Within HSE06, Si migration along O-Si⁴⁺-O at the Si(001)/SiO2 interface (model A, around site 16, Si-O-Si angles 140° and 162°) is found to have a formation energy with respect to the atom in crystalline silicon of 2.78 eV, an energy difference for the hop (final minus initial) of 1.15 eV and an activation barrier E_a for the diffusion jump of 2.30 eV.